At the r2SCAN with HSE06 band edges level, interstitial O in GaVO4 [C2/m] shows a number of singly occupied orbitals in the +2 charge state of 0.00, a number of singly occupied orbitals in the +1 charge state of 1, a number of singly occupied orbitals in the 0 charge state of 0.00 and a number of singly occupied orbitals in the -2 charge state of 0.00.
At the r2SCAN+rVV10 with HSE06 band edges level, O vacancy in TiSnO3 [I4/m] (site 8h at 0.05 0.76 0) (remark: further charges may be stable; By its imaginary polar vibration the perfect crystal would distort at 0 K, and these numbers are for the undistorted form) shows a number of singly occupied orbitals in the +2 charge state of 0.00, a number of singly occupied orbitals in the +1 charge state of 1 and a number of singly occupied orbitals in the 0 charge state of 0.00.
At the r2SCAN with HSE06 band edges level, the Zn_{Sc} defect in RhScF₆ [No. 148] (remark: further charges may be stable) shows a number of singly occupied orbitals in the 0 charge state of 1 and a number of singly occupied orbitals in the -1 charge state of 0.00.
At the r2SCAN+rVV10 with HSE06 band edges level, the V_{Cd} defect in ordered Cd₀.₅Zn₀.₅Se [No. 31] (remark: further charges may be stable) shows a number of singly occupied orbitals in the +2 charge state of 0.00, a number of singly occupied orbitals in the -1 charge state of 1 and a number of singly occupied orbitals in the -2 charge state of 0.00.
According to r2SCAN with HSE06 band edges, the Zr_{Lu} defect in NbLuO₄ [No. 13] (remark: further charges may be stable) has a number of singly occupied orbitals in the +1 charge state of 0.00 and a number of singly occupied orbitals in the 0 charge state of 1.
At the r2SCAN with HSE06 band edges level, the N_{S} defect in Ag₃LaP₂S₈ [No. 15] (site 8f at 0.14 0.25 0.31) shows a number of singly occupied orbitals in the 0 charge state of 1 and a number of singly occupied orbitals in the -1 charge state of 0.00.
According to r2SCAN+rVV10 with HSE06 band edges, the Co_{Sc} defect in spinel Sc₂CdSe₄ has a number of singly occupied orbitals in the 0 charge state of 0.00 and a number of singly occupied orbitals in the -1 charge state of 3.
At the r2SCAN with HSE06 band edges level, Sc on Mg's site in MgAl2TiO6 [R3] (remark: further charges may be stable) shows a number of singly occupied orbitals in the +1 charge state of 0.00 and a number of singly occupied orbitals in the 0 charge state of 1.
According to r2SCAN with HSE06 band edges, the Sr_{K} defect in K₃CO₃F [No. 167] (remark: further charges may be stable) has a number of singly occupied orbitals in the +1 charge state of 0.00 and a number of singly occupied orbitals in the 0 charge state of 1.
At the r2SCAN+rVV10 with HSE06 band edges level, the V_{I} defect in TmOI [No. 129] shows a number of singly occupied orbitals in the +1 charge state of 0.00, a number of singly occupied orbitals in the 0 charge state of 1 and a number of singly occupied orbitals in the -1 charge state of 0.00.
According to r2SCAN with HSE06 band edges, O on N's site in YWN3 [C2/c] (site 8f at 0.13 0.24 0.15) (remark: further charges may be stable) has a number of singly occupied orbitals in the +1 charge state of 0.00 and a number of singly occupied orbitals in the 0 charge state of 1.
At the r2SCAN with HSE06 band edges level, the Sn_{Ga} defect in Ga₃O₇P [No. 160] shows a number of singly occupied orbitals in the +1 charge state of 0.00, a number of singly occupied orbitals in the 0 charge state of 1 and a number of singly occupied orbitals in the -1 charge state of 0.00.
According to r2SCAN+rVV10 with HSE06 band edges, the Zr_{Sc} defect in InScS₃ [No. 36] has a number of singly occupied orbitals in the +1 charge state of 0.00, a number of singly occupied orbitals in the 0 charge state of 1 and a number of singly occupied orbitals in the -1 charge state of 0.00.
According to r2SCAN with HSE06 band edges, the Be_{B} defect in GaAg₂BO₄ [No. 82] (remark: further charges may be stable) has a number of singly occupied orbitals in the 0 charge state of 1 and a number of singly occupied orbitals in the -1 charge state of 0.00.
According to r2SCAN with HSE06 band edges, the Sb_{Sn} defect in SnMgAg₂S₄ [No. 82] has a number of singly occupied orbitals in the +1 charge state of 0.00, a number of singly occupied orbitals in the 0 charge state of 1 and a number of singly occupied orbitals in the -1 charge state of 0.00.
At the r2SCAN with HSE06 band edges level, the V_{S} defect in NbKS₂ [No. 194] shows a number of singly occupied orbitals in the 0 charge state of 0.00 and a number of singly occupied orbitals in the -1 charge state of 1.
According to r2SCAN with HSE06 band edges, the N_{O} defect in rock-salt SrO has a number of singly occupied orbitals in the +1 charge state of 2, a number of singly occupied orbitals in the 0 charge state of 1 and a number of singly occupied orbitals in the -1 charge state of 0.00.
According to r2SCAN with HSE06 band edges, Ni on Co's site in CaCo2O4 [Pnma] (site 4c at 0.06 0.25 0.39) has a number of singly occupied orbitals in the 0 charge state of 1 and a number of singly occupied orbitals in the -1 charge state of 2.
According to r2SCAN with HSE06 band edges, interstitial In in InGa7O12 [P-1] (remark: further charges may be stable) has a number of singly occupied orbitals in the +3 charge state of 0.00, a number of singly occupied orbitals in the +2 charge state of 1 and a number of singly occupied orbitals in the +1 charge state of 0.00.
According to r2SCAN with HSE06 band edges, the Ti_{Al} defect in Al₄SrO₇ [No. 15] (site 8f at 0.17 0.09 0.79) has a number of singly occupied orbitals in the +1 charge state of 0.00 and a number of singly occupied orbitals in the 0 charge state of 1.
According to r2SCAN+rVV10 with HSE06 band edges, the V_{Br} defect in K₂SeBr₆ [No. 128] (site 8h at 0.21 0.3 0) has a number of singly occupied orbitals in the +1 charge state of 0.00, a number of singly occupied orbitals in the 0 charge state of 1 and a number of singly occupied orbitals in the -1 charge state of 0.00.
At the r2SCAN+rVV10 with HSE06 band edges level, interstitial Mo in 2H-MoS2 [P63/mmc] (remark: further charges may be stable) shows a number of singly occupied orbitals in the +3 charge state of 3, a number of singly occupied orbitals in the +2 charge state of 2, a number of singly occupied orbitals in the +1 charge state of 1, a number of singly occupied orbitals in the -1 charge state of 1 and a number of singly occupied orbitals in the -2 charge state of 0.00.
According to r2SCAN with HSE06 band edges, the Sn_{In} defect in ordered In₀.₂₅Al₀.₇₅As [No. 215] has a number of singly occupied orbitals in the +1 charge state of 0.00 and a number of singly occupied orbitals in the 0 charge state of 1.
At the r2SCAN with HSE06 band edges level, a Mn substitutional on Y in Y3ONS2 [C2/m] (Wyck. 4i, x/a = 0.39, y/b = 0, z/c = 0.06) shows a number of singly occupied orbitals in the +2 charge state of 2, a number of singly occupied orbitals in the +1 charge state of 3, a number of singly occupied orbitals in the 0 charge state of 4 and a number of singly occupied orbitals in the -1 charge state of 5.